N12 predicts that Ag7Sn in Fm-3m has a volume of 17.8 Å³ per atom.
hybrid DFT (HSE06) gives Zr4Fe2Pt2Bi3Sb in C2 a density of 10.81 g/cm³, a mean distance to the nearest neighbour of 2.655 Å, a lattice constant a of 13.94 Å, a lattice constant b of 6.310 Å, a lattice constant c of 6.302 Å and a β of the conventional cell of 116.4 °.
DFT-PBEsol predicts that CsRbPdH₂ (cesium rubidium palladium hydride) in R3m has an elastic constant C13 of 7.27 GPa, an elastic constant C33 of 23.17 GPa, an elastic constant C44 of 4.38 GPa, a Poisson's ratio (Hill average) of 0.344, a longitudinal speed of sound in a polycrystal of 2.233 km/s and a transverse speed of sound in a polycrystal of 1.088 km/s.
DFT-PBEsol gives YCuMnGe₂ (yttrium copper manganese germanide) in I4̄m2 (-1.5% [110] uniaxial strain) (remark: without LO-TO splitting) a top optical phonon of 273 cm⁻¹.
hybrid DFT (HSE06) predicts that Ta₃CuAl₂ intermetallic in Pm has a theoretical band gap of 0.00 eV.
DFT-PBEsol predicts that Ba2LaVO6 in Fm-3m (remark: without LO-TO splitting) has a top optical phonon of 774 cm⁻¹.
PBEsol+DMFT predicts that layered LiMoO2 in R-3m has a largest lasting moment of a d shell in the paramagnet of 0.136 μB, a largest instantaneous moment of a d shell of 1.622 μB and a mass enhancement of the quasiparticles of 1.157.
DFT (r2SCAN) gives MoVC in I-42d a density of 7.399 g/cm³, a mean distance to the nearest neighbour of 2.026 Å, a lattice constant a of 6.917 Å, a lattice constant c of 5.963 Å and a mean distance from the Mo site to its 3 nearest neighbours of 2.086 Å.
DFT-PBEsol predicts that TaHfWMo in F-43m has a density of states within about 0.2 eV of the Fermi level of 1.122 states/eV per atom, a mean Fermi velocity of 5.655 10⁵ m/s, a shear modulus (Hill average) of 64.47 GPa, a Young's modulus (Hill average) of 175.9 GPa, an elastic constant C11 of 309.8 GPa and an elastic constant C12 of 168.2 GPa.
DFT (r2SCAN) gives Ti₃AlN₂ (titanium aluminum nitride) in P6₃/mmc an energy of formation of -1.52 eV per atom.
DFT (LDA) gives AuAg₄ intermetallic in I4/m (at 10 GPa) a density of states within about 0.2 eV of the Fermi level of 0.251 states/eV per atom.
RPA@r2SCAN predicts that RhPtAl₂ intermetallic in Cmmm has an energy relative to the I4/mmm structure of 10.97 meV/atom.